Simulation summary

At the DFT-r2SCAN level, AuPt₈Ba₃ [R3m, No. 160] shows an unscreened intraband plasma energy of 3.79 eV, a minimum unscreened plasma energy over polarizations of 3.69 eV, a lowest plasmon excitation energy of 11.64 eV, a solar absorptivity of the opaque material of 46 %, a visible light transmittance of a 10 nm film of 22 % and a hyperbolic bandwidth of 0.00 eV.
According to DFT-r2SCAN, Rb2YZn3F12 [R-3m] has an unscreened intraband plasma energy of 1.37 eV, a minimum unscreened plasma energy over polarizations of 0.08 eV, a lowest plasmon excitation energy of 1.46 eV, a transparency bandwidth above the plasmon resonance of 7.99 eV, a solar absorptivity of the opaque material of 81 % and a visible light transmittance of a 10 nm film of 97 %.